We ran optB88-vdW//r2SCAN+rVV10 on the reaction [C4H9O3P]H* + MoCl5 → [C4H9O3P]MoCl4* + HCl at a full inhibitor layer of butylphosphonic acid (bound by BuPO3H2 + OH* → PC4H10O3* + H2O; 3.4 per nm²) on amorphous SiO2 with 4.1 OH/nm² (1.45 nm² supercell) (remark: not checked against measurements; a chelated product may be lower; one patch of a glass that a learned potential made; the slab has a lower form) and found that its reaction energy from the separated reactants to the adsorbed products is -0.89 eV and its reaction energy from the separated reactants to the separated products is -0.19 eV.

When the elementary step CCCO* + * → C2* + CO* on Ru(10-15) is calculated with rev-vdW-DF2 (remark: not checked against measurements), the ΔE of reaction with adsorbates at infinite separation is -1.02 eV.

We ran rev-vdW-DF2 on the elementary step SiH2(CH3)2* + * → SiH2CH3* + CH3* on Mo(110) (remark: not checked against measurements) and found that its ΔE of reaction with adsorbates at infinite separation is -0.56 eV.